At the r²SCAN level, tetragonal Bi2 F2 O1 Sr2 Ti2 (space group I4/mmm) shows a ΔE_f of -2.36 eV per atom. According to PBEsol+D3(BJ), trigonal Al4 As5 Ga2 P1 (space group P3m1) has a ΔE_f of -0.34 eV per atom. At the GGA-PBEsol level, tetragonal Cd1 Ga1 Mg1 (space group I-4m2) shows a ΔE_f of 0.15 eV per atom. At the PET-OMAD-S (machine-learned potential) level, orthorhombic ordered Hf0.25Zr0.5Ti0.25N (space group Imma) (Imma order with 46% unlike pairs) shows a ΔE_f of -1.94 eV per atom.